Relaxed structures from a DFT study of S substituting for Cu at the Σ9 (221)[1-10] symmetric tilt grain boundary in fcc Cu; one S atom per 0.39 nm² of boundary, pulled along its normal at 0 K with the lateral lattice held, 80-site bicrystal 5.1 Å across at its narrowest with boundaries 12 Å apart

They can include metastable forms, forms that only their symmetry keeps from distorting, and reference structures, such as a clean host or a free molecule. Many lattices were held, and may come from another functional. Learned potentials proposed many of the starting structures, and made any amorphous part.

A periodic cell (78 Cu and 2 S atoms), relaxed in r2SCAN with the lattice held, which leaves a compressive stress of 0.1 GPa along z:
80
Lattice="5.0669 0 0 2.5334 7.6003 0 0 0 24.3946" pbc="T T T"
Cu 2.556 0.848 0.532
S 5.09 0.965 0.502
Cu 1.285 2.909 1.065
Cu 3.808 2.912 1.064
Cu 2.539 5.027 1.58
Cu 5.072 5.086 1.555
Cu 3.8 7.135 2.198
Cu 6.344 7.127 2.203
Cu 2.54 1.656 2.895
Cu 5.07 1.662 2.905
Cu 1.267 3.801 3.403
Cu 3.806 3.803 3.404
Cu 2.539 5.907 3.991
Cu 5.064 5.917 3.976
Cu 1.264 0.399 4.641
Cu 3.803 0.39 4.637
Cu 2.533 2.542 5.212
Cu 5.065 2.536 5.203
Cu 3.801 4.66 5.786
Cu 6.33 4.665 5.774
Cu 2.533 6.738 6.426
Cu 5.061 6.743 6.415
Cu 1.264 1.266 6.997
Cu 3.796 1.261 6.989
Cu 2.526 3.411 7.565
Cu 5.065 3.402 7.56
Cu 3.798 5.485 8.224
Cu 6.324 5.495 8.209
Cu 2.524 0 8.797
Cu 5.062 0 8.797
Cu 1.26 2.14 9.296
Cu 3.79 2.145 9.306
Cu 2.519 4.273 10.001
Cu 5.063 4.268 9.999
Cu 3.791 6.317 10.644
Cu 6.323 6.374 10.619
Cu 2.526 0.89 11.141
Cu 5.049 0.889 11.135
S 1.243 2.837 11.698
Cu 3.785 2.953 11.668
Cu 2.52 6.732 12.743
Cu 5.061 6.729 12.743
Cu 6.325 4.655 13.198
Cu 3.791 4.705 13.29
Cu 2.539 2.501 13.797
Cu 5.043 2.501 13.799
Cu 1.26 0.419 14.445
Cu 3.79 0.439 14.423
Cu 2.509 5.91 15.057
Cu 5.074 5.912 15.057
Cu 3.794 3.783 15.601
Cu 6.327 3.781 15.594
Cu 2.522 1.686 16.202
Cu 5.065 1.683 16.198
Cu 3.796 7.173 16.826
Cu 6.327 7.19 16.829
Cu 2.529 5.055 17.403
Cu 5.064 5.056 17.399
Cu 1.26 2.948 17.993
Cu 3.8 2.944 17.99
Cu 5.068 0.848 18.602
Cu 2.528 0.852 18.605
Cu 3.798 6.341 19.196
Cu 6.332 6.342 19.192
Cu 2.534 4.207 19.766
Cu 5.065 4.225 19.769
Cu 1.262 2.114 20.398
Cu 3.805 2.11 20.391
Cu 2.533 0.014 20.995
Cu 5.069 0.016 21
Cu 3.785 5.486 21.538
Cu 6.35 5.488 21.538
Cu 5.066 3.378 22.149
Cu 2.537 3.358 22.171
Cu 1.285 1.296 22.799
Cu 3.789 1.295 22.793
Cu 5.067 6.692 23.308
Cu 2.532 6.743 23.4
Cu 3.797 4.668 23.851
Cu 6.339 4.664 23.851

A periodic cell (78 Cu and 2 S atoms), relaxed in r2SCAN with the lattice held, which leaves a tensile stress of 5.3 GPa along z:
80
Lattice="5.0669 0 0 2.5334 7.6003 0 0 0 25.1264" pbc="T T T"
Cu 2.554 0.788 0.535
S 5.093 0.907 0.505
Cu 1.28 2.871 1.157
Cu 3.813 2.872 1.151
Cu 2.539 4.991 1.633
Cu 5.073 5.056 1.602
Cu 3.801 7.119 2.308
Cu 6.344 7.113 2.313
Cu 2.541 1.625 2.995
Cu 5.071 1.644 3.041
Cu 1.269 3.789 3.518
Cu 3.804 3.789 3.519
Cu 2.538 5.895 4.119
Cu 5.065 5.904 4.102
Cu 1.265 0.386 4.801
Cu 3.803 0.379 4.801
Cu 2.533 2.531 5.366
Cu 5.066 2.533 5.369
Cu 6.33 4.663 5.94
Cu 3.801 4.658 5.952
Cu 2.532 6.732 6.624
Cu 5.062 6.737 6.612
Cu 1.263 1.262 7.196
Cu 3.796 1.264 7.199
Cu 2.527 3.416 7.764
Cu 5.064 3.409 7.764
Cu 6.325 5.5 8.446
Cu 3.798 5.492 8.462
Cu 2.526 0.007 9.045
Cu 5.061 0.007 9.046
Cu 1.259 2.151 9.524
Cu 3.789 2.169 9.57
Cu 2.52 4.282 10.253
Cu 5.062 4.276 10.255
Cu 6.325 6.404 10.93
Cu 3.791 6.339 10.961
Cu 2.519 0.922 11.416
Cu 5.052 0.922 11.409
Cu 3.78 3.006 12.029
S 1.239 2.888 12.057
Cu 2.528 6.787 13.122
Cu 5.068 6.784 13.125
Cu 3.799 4.738 13.744
Cu 6.334 4.686 13.667
Cu 2.548 2.535 14.246
Cu 5.046 2.535 14.244
Cu 1.266 0.44 14.914
Cu 3.797 0.453 14.892
Cu 2.516 5.939 15.521
Cu 5.079 5.943 15.522
Cu 3.798 3.802 16.091
Cu 6.331 3.797 16.087
Cu 2.528 1.694 16.703
Cu 5.069 1.693 16.696
Cu 3.8 7.178 17.348
Cu 6.332 7.194 17.352
Cu 2.532 5.061 17.926
Cu 5.067 5.06 17.92
Cu 1.263 2.945 18.532
Cu 3.803 2.943 18.528
Cu 2.529 0.845 19.162
Cu 5.07 0.842 19.158
Cu 3.799 6.328 19.77
Cu 6.333 6.327 19.764
Cu 2.533 4.194 20.339
Cu 5.066 4.21 20.342
Cu 1.263 2.094 20.994
Cu 3.804 2.093 20.986
Cu 2.534 7.591 21.603
Cu 5.067 7.587 21.6
Cu 3.787 5.446 22.168
Cu 6.348 5.45 22.169
Cu 2.535 3.336 22.797
Cu 5.066 3.349 22.775
Cu 1.285 1.254 23.448
Cu 3.784 1.254 23.442
Cu 5.066 6.652 23.948
Cu 2.53 6.704 24.024
Cu 3.796 4.605 24.565
Cu 6.336 4.602 24.567

A periodic cell (78 Cu and 2 S atoms), relaxed in r2SCAN with the lattice held, which leaves a tensile stress of 9.5 GPa along z:
80
Lattice="5.0669 0 0 2.5334 7.6003 0 0 0 25.8583" pbc="T T T"
Cu 2.552 0.727 0.531
S 5.09 0.843 0.525
Cu 1.276 2.825 1.241
Cu 3.816 2.825 1.235
Cu 2.539 4.945 1.695
Cu 5.073 5.017 1.659
Cu 3.802 7.099 2.407
Cu 6.344 7.093 2.411
Cu 2.542 1.595 3.106
Cu 5.073 1.622 3.185
Cu 1.27 3.774 3.633
Cu 3.803 3.772 3.635
Cu 2.539 5.887 4.243
Cu 5.067 5.893 4.224
Cu 1.269 0.371 4.965
Cu 3.804 0.366 4.967
Cu 2.536 2.525 5.522
Cu 5.069 2.532 5.534
Cu 3.804 4.664 6.112
Cu 6.335 4.669 6.1
Cu 2.536 6.731 6.826
Cu 5.067 6.736 6.815
Cu 1.269 1.266 7.392
Cu 3.801 1.273 7.405
Cu 2.534 3.432 7.959
Cu 5.068 3.427 7.961
Cu 3.803 5.506 8.7
Cu 6.332 5.512 8.683
Cu 2.533 0.025 9.293
Cu 5.066 0.025 9.294
Cu 1.265 2.176 9.742
Cu 3.796 2.203 9.822
Cu 2.526 4.304 10.515
Cu 5.068 4.3 10.517
Cu 6.332 6.451 11.232
Cu 3.797 6.381 11.268
Cu 2.524 0.972 11.692
Cu 5.063 0.972 11.686
S 1.25 2.947 12.416
Cu 3.788 3.072 12.394
Cu 2.534 6.844 13.497
Cu 5.071 6.842 13.5
Cu 6.339 4.729 14.135
Cu 3.803 4.783 14.204
Cu 2.556 2.582 14.705
Cu 5.05 2.582 14.701
Cu 3.802 0.478 15.349
Cu 1.269 0.471 15.375
Cu 2.522 5.977 15.995
Cu 5.082 5.982 15.994
Cu 3.801 3.831 16.586
Cu 6.335 3.826 16.583
Cu 2.532 1.711 17.202
Cu 5.07 1.711 17.195
Cu 3.801 7.195 17.867
Cu 6.334 7.209 17.872
Cu 5.067 5.073 18.445
Cu 2.533 5.074 18.454
Cu 1.262 2.95 19.071
Cu 3.802 2.949 19.066
Cu 2.528 0.847 19.72
Cu 5.068 0.846 19.716
Cu 3.796 6.323 20.34
Cu 6.331 6.321 20.333
Cu 2.529 4.187 20.915
Cu 5.063 4.201 20.919
Cu 1.26 2.085 21.592
Cu 3.798 2.085 21.584
Cu 2.528 7.57 22.203
Cu 5.062 7.564 22.199
Cu 3.781 5.414 22.792
Cu 6.341 5.419 22.792
Cu 2.528 3.318 23.438
Cu 5.06 3.325 23.412
Cu 1.28 1.214 24.085
Cu 3.774 1.214 24.077
Cu 5.059 6.615 24.581
Cu 2.524 6.67 24.652
Cu 3.792 4.556 25.286
Cu 6.329 4.553 25.29

A periodic cell (78 Cu and 2 S atoms), relaxed in r2SCAN with the lattice held, which leaves a tensile stress of 12.1 GPa along z:
80
Lattice="5.0669 0 0 2.5334 7.6003 0 0 0 26.5901" pbc="T T T"
Cu 2.524 0.676 0.464
S 5.046 0.761 0.823
Cu 1.26 2.781 1.332
Cu 3.794 2.783 1.323
Cu 5.065 4.97 1.739
Cu 2.528 4.89 1.777
Cu 3.802 7.074 2.515
Cu 6.328 7.071 2.509
Cu 2.531 1.579 3.258
Cu 5.064 1.603 3.331
Cu 1.267 3.766 3.761
Cu 3.794 3.764 3.76
Cu 5.065 5.893 4.345
Cu 2.532 5.883 4.383
Cu 1.267 0.357 5.145
Cu 3.797 0.352 5.147
Cu 2.534 2.524 5.688
Cu 5.066 2.528 5.689
Cu 3.805 4.672 6.266
Cu 6.332 4.675 6.261
Cu 2.538 6.726 7.03
Cu 5.065 6.73 7.024
Cu 1.27 1.274 7.601
Cu 3.803 1.278 7.603
Cu 2.54 3.449 8.144
Cu 5.07 3.444 8.146
Cu 3.806 5.509 8.946
Cu 6.339 5.519 8.908
Cu 2.543 0.036 9.532
Cu 5.07 0.035 9.53
Cu 1.274 2.198 9.96
Cu 3.807 2.222 10.032
Cu 2.543 4.331 10.782
Cu 5.069 4.327 10.776
Cu 6.343 6.51 11.515
Cu 3.806 6.431 11.552
Cu 2.544 1.017 11.97
Cu 5.078 1.019 11.959
S 1.292 3.041 12.469
Cu 3.814 3.122 12.828
Cu 2.54 6.884 13.862
Cu 5.072 6.878 13.865
Cu 6.342 4.757 14.614
Cu 3.808 4.816 14.688
Cu 2.568 2.641 15.239
Cu 5.049 2.64 15.239
Cu 1.274 0.502 15.822
Cu 3.807 0.498 15.791
Cu 2.527 6.015 16.48
Cu 5.086 6.019 16.476
Cu 3.806 3.874 17.125
Cu 6.341 3.859 17.102
Cu 2.538 1.718 17.716
Cu 5.073 1.717 17.708
Cu 3.806 7.204 18.385
Cu 6.338 7.218 18.389
Cu 2.535 5.085 18.994
Cu 5.073 5.086 18.986
Cu 1.265 2.951 19.612
Cu 3.805 2.951 19.61
Cu 2.531 0.842 20.274
Cu 5.071 0.841 20.272
Cu 3.796 6.308 20.898
Cu 6.335 6.309 20.89
Cu 2.531 4.176 21.495
Cu 5.063 4.189 21.499
Cu 1.263 2.076 22.176
Cu 3.798 2.076 22.167
Cu 2.528 7.535 22.782
Cu 5.063 7.52 22.758
Cu 3.783 5.375 23.408
Cu 6.342 5.379 23.403
Cu 2.529 3.296 24.092
Cu 5.062 3.291 24.062
Cu 1.286 1.154 24.644
Cu 3.767 1.154 24.644
Cu 5.061 6.58 25.195
Cu 2.527 6.638 25.268
Cu 3.796 4.518 26.018
Cu 6.328 4.513 26.02

A periodic cell (78 Cu and 2 S atoms), relaxed in r2SCAN with the lattice held, which leaves a tensile stress of 10.6 GPa along z:
80
Lattice="5.0669 0 0 2.5334 7.6003 0 0 0 28.0538" pbc="T T T"
Cu 6.543 6.736 0.24
S 4.943 0.873 1.376
Cu 3.751 2.847 1.738
Cu 1.228 2.816 1.765
Cu 5.057 5.041 2.049
Cu 2.499 4.951 2.092
Cu 3.761 7.111 2.929
Cu 6.293 7.097 2.917
Cu 2.505 1.633 3.711
Cu 5.035 1.63 3.719
Cu 3.773 3.817 4.115
Cu 6.316 3.804 4.13
Cu 5.046 5.915 4.712
Cu 2.51 5.898 4.787
Cu 1.254 0.369 5.523
Cu 3.779 0.361 5.524
Cu 2.527 2.543 6.076
Cu 5.055 2.54 6.05
Cu 3.805 4.674 6.629
Cu 6.323 4.677 6.63
Cu 2.543 6.721 7.385
Cu 5.061 6.724 7.387
Cu 3.806 1.255 7.939
Cu 1.278 1.258 7.966
Cu 2.554 3.436 8.493
Cu 5.079 3.429 8.493
Cu 6.356 5.5 9.229
Cu 3.821 5.484 9.303
Cu 2.551 7.595 9.884
Cu 5.094 7.581 9.901
Cu 1.298 2.168 10.298
Cu 3.828 2.165 10.305
Cu 2.575 4.301 11.097
Cu 5.106 4.286 11.086
Cu 6.37 6.447 11.922
Cu 3.812 6.357 11.966
Cu 5.104 0.982 12.249
Cu 2.581 0.95 12.279
S 1.391 2.924 12.64
Cu 2.322 4.665 13.772
Cu 5.067 6.908 14.243
Cu 2.53 7.032 14.272
Cu 3.743 5.395 15.851
Cu 6.288 5.405 15.913
Cu 2.5 3.094 16.109
Cu 1.259 0.557 16.248
Cu 3.786 0.565 16.243
Cu 5.034 2.99 16.197
Cu 5.035 6.502 17.834
Cu 2.505 6.508 17.868
Cu 3.784 4.11 18.075
Cu 6.315 4.091 18.094
Cu 2.534 1.665 18.226
Cu 5.071 1.613 18.264
Cu 3.793 7.577 19.837
Cu 6.315 7.585 19.832
Cu 5.065 5.17 20.046
Cu 2.531 5.155 20.053
Cu 3.814 2.734 20.236
Cu 1.28 2.732 20.252
Cu 2.534 1.063 21.833
Cu 5.067 1.065 21.818
Cu 3.814 6.227 22.024
Cu 6.348 6.242 22.017
Cu 2.567 3.811 22.237
Cu 5.088 3.821 22.232
Cu 3.814 2.131 23.844
Cu 1.277 2.184 23.805
Cu 2.565 7.306 23.976
Cu 5.096 7.287 23.995
Cu 3.845 4.895 24.236
Cu 6.375 4.889 24.201
Cu 2.563 3.231 25.826
Cu 5.09 3.239 25.82
Cu 1.312 0.808 25.872
Cu 3.846 0.702 25.962
Cu 2.592 5.993 26.158
Cu 5.137 6.001 26.217
Cu 6.354 4.365 27.796
Cu 3.817 4.486 27.825

A periodic cell (78 Cu and 2 S atoms), relaxed in r2SCAN with the lattice held, which leaves a tensile stress of 11.5 GPa along z:
80
Lattice="5.0669 0 0 2.5334 7.6003 0 0 0 28.7856" pbc="T T T"
Cu 2.269 6.567 0.402
S 5.034 0.896 1.534
Cu 1.274 2.826 1.896
Cu 3.8 2.843 1.882
Cu 5.08 5.011 2.203
Cu 2.537 4.911 2.279
Cu 3.792 7.086 3.083
Cu 6.332 7.08 3.066
Cu 2.534 1.619 3.871
Cu 5.064 1.611 3.885
Cu 1.27 3.793 4.292
Cu 3.795 3.796 4.289
Cu 5.068 5.91 4.873
Cu 2.53 5.892 4.958
Cu 1.271 0.364 5.704
Cu 3.795 0.356 5.703
Cu 5.066 2.538 6.221
Cu 2.533 2.538 6.254
Cu 3.81 4.676 6.805
Cu 6.327 4.679 6.807
Cu 2.545 6.723 7.576
Cu 5.062 6.726 7.577
Cu 3.805 1.263 8.128
Cu 1.272 1.263 8.161
Cu 2.543 3.445 8.68
Cu 5.068 3.437 8.679
Cu 6.342 5.51 9.424
Cu 3.804 5.492 9.509
Cu 2.543 0.005 10.094
Cu 5.068 0.009 10.09
Cu 1.274 2.19 10.497
Cu 3.804 2.182 10.511
Cu 2.54 4.321 11.316
Cu 5.08 4.315 11.298
Cu 6.334 6.489 12.102
Cu 3.791 6.389 12.181
Cu 2.537 0.956 12.501
Cu 5.063 0.974 12.486
S 1.305 2.903 12.848
Cu 6.623 4.833 13.976
Cu 5.148 6.853 14.574
Cu 2.624 6.951 14.63
Cu 3.827 5.443 16.379
Cu 6.366 5.448 16.39
Cu 1.306 0.505 16.705
Cu 3.838 0.536 16.733
Cu 5.093 3.029 16.72
Cu 2.551 3.063 16.7
Cu 2.558 6.511 18.397
Cu 5.092 6.513 18.385
Cu 3.819 4.125 18.606
Cu 6.353 4.123 18.615
Cu 2.553 1.613 18.748
Cu 5.094 1.597 18.758
Cu 3.818 7.586 20.393
Cu 6.349 7.591 20.389
Cu 2.546 5.153 20.599
Cu 5.078 5.161 20.593
Cu 1.276 2.717 20.768
Cu 3.809 2.718 20.763
Cu 2.538 1.068 22.405
Cu 5.071 1.069 22.401
Cu 3.802 6.225 22.576
Cu 6.334 6.233 22.569
Cu 2.53 3.794 22.78
Cu 5.061 3.801 22.776
Cu 1.252 2.191 24.411
Cu 3.794 2.175 24.422
Cu 2.525 7.264 24.554
Cu 5.058 7.263 24.562
Cu 3.785 4.874 24.783
Cu 6.319 4.876 24.772
Cu 2.507 3.253 26.436
Cu 3.794 0.724 26.469
Cu 1.251 0.76 26.45
Cu 5.039 3.285 26.466
Cu 2.512 5.942 26.778
Cu 5.051 5.946 26.787
Cu 6.258 4.448 28.542
Cu 3.732 4.541 28.594

A periodic cell (78 Cu and 2 S atoms), relaxed in r2SCAN with the lattice held, which leaves a tensile stress of 12.7 GPa along z:
80
Lattice="5.0669 0 0 2.5334 7.6003 0 0 0 26.956" pbc="T T T"
Cu 2.549 0.674 0.385
S 5.038 0.795 0.984
Cu 1.267 2.778 1.39
Cu 3.785 2.788 1.39
Cu 2.526 4.886 1.833
Cu 5.065 4.969 1.783
Cu 3.807 7.073 2.576
Cu 6.321 7.068 2.577
Cu 2.529 1.583 3.354
Cu 5.063 1.6 3.407
Cu 1.266 3.772 3.832
Cu 3.792 3.771 3.832
Cu 5.064 5.899 4.413
Cu 2.529 5.888 4.461
Cu 1.266 0.355 5.24
Cu 3.794 0.351 5.242
Cu 2.532 2.526 5.774
Cu 5.065 2.528 5.766
Cu 3.804 4.676 6.344
Cu 6.329 4.679 6.341
Cu 2.538 6.723 7.128
Cu 5.063 6.726 7.125
Cu 1.269 1.275 7.704
Cu 3.802 1.276 7.695
Cu 5.068 3.447 8.23
Cu 2.54 3.451 8.227
Cu 6.338 5.514 9.008
Cu 3.804 5.504 9.056
Cu 2.542 0.031 9.636
Cu 5.068 0.03 9.637
Cu 1.271 2.202 10.063
Cu 3.805 2.22 10.115
Cu 2.547 4.335 10.892
Cu 5.062 4.33 10.894
Cu 6.344 6.517 11.636
Cu 3.804 6.434 11.686
Cu 2.55 1.014 12.078
Cu 5.067 1.025 12.078
S 1.298 3.007 12.486
Cu 3.785 3.127 13.088
Cu 2.544 6.91 14.028
Cu 5.074 6.903 14.029
Cu 6.346 4.842 14.931
Cu 3.811 4.865 14.939
Cu 2.568 2.692 15.489
Cu 5.052 2.691 15.482
Cu 1.275 0.529 16.022
Cu 3.809 0.519 15.988
Cu 2.537 6.065 16.766
Cu 5.081 6.069 16.759
Cu 3.809 3.903 17.386
Cu 6.343 3.885 17.366
Cu 2.542 1.724 17.946
Cu 5.075 1.724 17.937
Cu 3.809 7.235 18.675
Cu 6.342 7.246 18.675
Cu 2.538 5.098 19.263
Cu 5.077 5.1 19.254
Cu 1.27 2.947 19.857
Cu 3.809 2.947 19.854
Cu 2.536 0.857 20.572
Cu 5.075 0.857 20.569
Cu 3.801 6.304 21.172
Cu 6.34 6.307 21.164
Cu 2.537 4.158 21.751
Cu 5.069 4.169 21.752
Cu 1.27 2.079 22.489
Cu 3.803 2.079 22.48
Cu 5.07 7.501 23.04
Cu 2.536 7.519 23.06
Cu 3.797 5.334 23.667
Cu 6.341 5.338 23.66
Cu 2.537 3.284 24.438
Cu 5.07 3.274 24.404
Cu 1.294 1.112 24.944
Cu 3.778 1.111 24.939
Cu 5.069 6.538 25.487
Cu 2.534 6.562 25.495
Cu 3.804 4.5 26.396
Cu 6.334 4.493 26.397

A periodic cell (78 Cu and 2 S atoms), relaxed in PBEsol with the lattice held, which leaves a tensile stress of 0.5 GPa along z:
80
Lattice="5.0476 0 0 2.5238 7.5715 0 0 0 24.3021" pbc="T T T"
Cu 2.536 0.843 0.532
S 5.066 0.952 0.514
Cu 1.273 2.892 1.038
Cu 3.793 2.891 1.033
Cu 5.052 5.063 1.542
Cu 2.529 5.009 1.563
Cu 3.783 7.103 2.179
Cu 6.322 7.099 2.178
Cu 2.528 1.65 2.873
Cu 5.05 1.653 2.879
Cu 1.262 3.785 3.379
Cu 3.79 3.785 3.38
Cu 2.528 5.882 3.971
Cu 5.046 5.892 3.956
Cu 1.259 0.396 4.616
Cu 3.788 0.388 4.612
Cu 2.523 2.53 5.186
Cu 5.046 2.525 5.178
Cu 6.305 4.644 5.749
Cu 3.786 4.64 5.759
Cu 2.523 6.712 6.398
Cu 5.042 6.717 6.388
Cu 1.258 1.26 6.969
Cu 3.781 1.256 6.961
Cu 2.516 3.398 7.535
Cu 5.045 3.39 7.531
Cu 3.783 5.465 8.193
Cu 6.3 5.475 8.177
Cu 2.515 0 8.767
Cu 5.043 0 8.768
Cu 1.254 2.133 9.267
Cu 3.776 2.137 9.273
Cu 2.506 4.259 9.97
Cu 5.045 4.253 9.97
Cu 3.778 6.294 10.608
Cu 6.3 6.348 10.587
Cu 2.51 0.896 11.109
Cu 5.03 0.896 11.105
S 1.239 2.834 11.634
Cu 3.767 2.942 11.617
Cu 2.517 6.715 12.696
Cu 5.048 6.712 12.697
Cu 6.308 4.639 13.109
Cu 3.783 4.691 13.217
Cu 2.53 2.492 13.725
Cu 5.03 2.491 13.723
Cu 1.26 0.427 14.382
Cu 3.78 0.444 14.364
Cu 2.505 5.888 14.993
Cu 5.059 5.889 14.993
Cu 1.258 3.77 15.518
Cu 3.783 3.771 15.528
Cu 2.516 1.686 16.135
Cu 5.049 1.683 16.131
Cu 3.785 7.151 16.756
Cu 6.306 7.167 16.759
Cu 2.522 5.039 17.331
Cu 5.047 5.041 17.328
Cu 1.258 2.943 17.919
Cu 3.788 2.939 17.917
Cu 5.05 0.85 18.53
Cu 2.52 0.854 18.532
Cu 3.785 6.323 19.121
Cu 6.31 6.325 19.118
Cu 2.526 4.197 19.69
Cu 5.048 4.212 19.693
Cu 1.26 2.11 20.319
Cu 3.792 2.106 20.315
Cu 2.525 0.022 20.92
Cu 5.051 0.024 20.931
Cu 3.773 5.474 21.455
Cu 6.328 5.476 21.455
Cu 2.528 3.349 22.086
Cu 5.049 3.366 22.068
Cu 1.278 1.303 22.727
Cu 3.778 1.302 22.726
Cu 5.049 6.673 23.227
Cu 2.525 6.726 23.335
Cu 3.785 4.654 23.754
Cu 6.316 4.651 23.754

A periodic cell (78 Cu and 2 S atoms), relaxed in PBEsol with the lattice held, which leaves a tensile stress of 6.0 GPa along z:
80
Lattice="5.0476 0 0 2.5238 7.5715 0 0 0 25.0311" pbc="T T T"
Cu 2.537 0.786 0.539
S 5.064 0.891 0.534
Cu 1.265 2.857 1.126
Cu 3.792 2.858 1.121
Cu 2.523 4.981 1.611
Cu 5.047 5.042 1.586
Cu 3.779 7.094 2.29
Cu 6.316 7.089 2.295
Cu 2.524 1.625 2.973
Cu 5.046 1.641 3.012
Cu 1.259 3.779 3.492
Cu 3.784 3.779 3.493
Cu 2.523 5.875 4.1
Cu 5.041 5.884 4.084
Cu 1.255 0.39 4.778
Cu 3.783 0.384 4.778
Cu 2.519 2.526 5.34
Cu 5.042 2.528 5.341
Cu 3.782 4.645 5.926
Cu 6.301 4.649 5.915
Cu 2.518 6.714 6.597
Cu 5.038 6.719 6.587
Cu 1.254 1.263 7.172
Cu 3.778 1.265 7.173
Cu 2.513 3.409 7.735
Cu 5.04 3.402 7.734
Cu 3.778 5.48 8.429
Cu 6.296 5.488 8.413
Cu 2.512 0.013 9.022
Cu 5.037 0.013 9.022
Cu 1.249 2.152 9.5
Cu 3.77 2.168 9.538
Cu 2.503 4.276 10.218
Cu 5.041 4.27 10.222
Cu 3.774 6.321 10.931
Cu 6.297 6.382 10.905
Cu 2.5 0.936 11.39
Cu 5.027 0.936 11.384
S 1.23 2.902 11.982
Cu 3.757 3.008 11.974
Cu 2.519 6.78 13.08
Cu 5.049 6.778 13.082
Cu 6.311 4.676 13.578
Cu 3.786 4.73 13.671
Cu 2.535 2.528 14.165
Cu 5.028 2.528 14.157
Cu 3.782 0.466 14.837
Cu 1.26 0.455 14.854
Cu 2.506 5.924 15.456
Cu 5.058 5.927 15.456
Cu 3.782 3.795 16.015
Cu 6.305 3.791 16.006
Cu 2.516 1.703 16.637
Cu 5.047 1.702 16.63
Cu 3.783 7.164 17.278
Cu 6.305 7.177 17.281
Cu 5.045 5.052 17.847
Cu 2.519 5.051 17.852
Cu 1.255 2.947 18.458
Cu 3.785 2.945 18.455
Cu 2.517 0.853 19.09
Cu 5.047 0.851 19.086
Cu 3.781 6.317 19.696
Cu 6.306 6.318 19.691
Cu 2.52 4.191 20.263
Cu 5.043 4.205 20.266
Cu 1.255 2.097 20.914
Cu 3.785 2.096 20.908
Cu 2.519 0.003 21.528
Cu 5.044 0.007 21.537
Cu 3.767 5.441 22.087
Cu 6.319 5.445 22.088
Cu 2.52 3.332 22.709
Cu 5.041 3.343 22.692
Cu 1.273 1.27 23.385
Cu 3.766 1.27 23.379
Cu 5.041 6.64 23.869
Cu 2.516 6.694 23.963
Cu 3.777 4.594 24.464
Cu 6.307 4.591 24.466

A periodic cell (78 Cu and 2 S atoms), relaxed in PBEsol with the lattice held, which leaves a tensile stress of 10.2 GPa along z:
80
Lattice="5.0476 0 0 2.5238 7.5715 0 0 0 25.7602" pbc="T T T"
Cu 2.517 0.719 0.532
S 5.046 0.81 0.565
Cu 1.249 2.804 1.21
Cu 3.785 2.803 1.203
Cu 5.041 4.999 1.632
Cu 2.516 4.93 1.664
Cu 3.773 7.069 2.389
Cu 6.31 7.067 2.386
Cu 2.517 1.59 3.082
Cu 5.04 1.616 3.154
Cu 1.255 3.762 3.603
Cu 3.777 3.761 3.603
Cu 2.517 5.863 4.223
Cu 5.038 5.871 4.203
Cu 1.253 0.371 4.942
Cu 3.777 0.367 4.943
Cu 2.515 2.518 5.494
Cu 5.038 2.524 5.505
Cu 3.778 4.647 6.084
Cu 6.298 4.651 6.074
Cu 2.515 6.709 6.799
Cu 5.036 6.714 6.789
Cu 1.252 1.265 7.368
Cu 3.774 1.272 7.379
Cu 2.512 3.423 7.93
Cu 5.037 3.418 7.932
Cu 6.296 5.498 8.65
Cu 3.776 5.49 8.67
Cu 2.512 0.029 9.271
Cu 5.035 0.028 9.27
Cu 1.248 2.174 9.719
Cu 3.77 2.2 9.79
Cu 2.504 4.295 10.484
Cu 5.04 4.291 10.486
Cu 3.773 6.362 11.241
Cu 6.298 6.431 11.209
Cu 2.499 0.987 11.669
Cu 5.034 0.986 11.661
S 1.236 2.978 12.311
Cu 3.762 3.07 12.341
Cu 2.523 6.838 13.453
Cu 5.051 6.835 13.456
Cu 6.314 4.712 14.042
Cu 3.788 4.772 14.127
Cu 2.543 2.573 14.62
Cu 5.031 2.572 14.61
Cu 1.262 0.483 15.312
Cu 3.786 0.489 15.291
Cu 2.511 5.957 15.923
Cu 5.06 5.962 15.923
Cu 3.784 3.821 16.506
Cu 6.309 3.814 16.498
Cu 2.52 1.713 17.134
Cu 5.048 1.714 17.126
Cu 3.784 7.174 17.793
Cu 6.308 7.186 17.797
Cu 2.521 5.059 18.376
Cu 5.047 5.058 18.369
Cu 1.256 2.945 18.993
Cu 3.786 2.943 18.989
Cu 2.517 0.847 19.643
Cu 5.047 0.846 19.639
Cu 3.781 6.304 20.264
Cu 6.306 6.304 20.256
Cu 2.518 4.176 20.835
Cu 5.042 4.188 20.839
Cu 1.254 2.078 21.505
Cu 3.783 2.077 21.5
Cu 2.517 7.548 22.135
Cu 5.043 7.542 22.126
Cu 3.767 5.4 22.71
Cu 6.316 5.405 22.709
Cu 2.517 3.302 23.342
Cu 5.04 3.308 23.322
Cu 1.272 1.218 24.016
Cu 3.76 1.219 24.02
Cu 5.039 6.59 24.506
Cu 2.515 6.651 24.59
Cu 3.775 4.527 25.177
Cu 6.304 4.525 25.18
